Computed values

Al1 Ti3 Zn2 (P4/mmm) by r2SCAN => largest magnetic moment from the spin density integrated over an atomic sphere 0.74 μ_B